DFT results

rev-vdW-DF2//r2SCAN+rVV10 predicts that the reaction O-H* + Hf(NMe2)4 → O-Hf(NMe2)3* + HNMe2 (Hf(NMe2)4 = tetrakis(dimethylamido)hafnium) at a full inhibitor layer of trimethoxy(phenyl)silane (bound by SiPh(OMe)3 + H* → SiC8H11O2* + CH4O; 2.1 per nm²) on amorphous SiO2 with 4.1 OH per nm² (1.45 nm² cell) (remark: not checked against measurements; one patch of a glass that a learned potential made; the slab has a lower form; the top may be a constrained point on the way into the layer) has an energy of the transition state with respect to the separated reactants of 0.10 eV and an E$_{a}$ from the adsorbed state of 0.89 eV.
r2SCAN+rVV10 gives the reaction [C5H7O2]* + Hf(OiPr)4 → OiPr* + [C5H7O2]Hf(OiPr)3 (Hf(OiPr)4 = tetraisopropoxohafnium) at a full inhibitor layer of acetylacetone (enol) (bound by Hacac + NH2* → C5H7O2* + NH3; 3.4 per nm²), less one molecule per cell, on amorphous Si3N4 with 4.3 NH2 and 4.3 NH per nm² (1.16 nm² cell) (remark: not checked against measurements; its edge-sharing tetrahedra may be unusually reactive; one patch of a glass that a learned potential made; the slab has a lower form) an energy of the transition state with respect to the separated reactants of 1.66 eV, a ΔE, separated reactants → adsorbed products of -0.73 eV and a net reaction energy with reactants and products at infinite separation of -0.63 eV.